Simulation summary

harmonic transition-state theory on optB88-vdW//rev-vdW-DF2 predicts that the reaction Rh(Me-amd)(CO)2* → Rh(Me-amd)(CO)* + CO* on Rh(111) precovered with 10.2 Si per nm² (1.57 nm² cell, Me-amd: N,N'-dimethylacetamidinate) (remark: the same calculation in rev-vdW-DF2 missed its lab check on clean surfaces' barriers; the barrier may be too high, as the path starts above the reactants' lowest state; may be too fast, as any rise to the separated fragments isn't counted) has a log₁₀ of the surface reaction probability per collision from the gas phase at 300 °C of 0.0.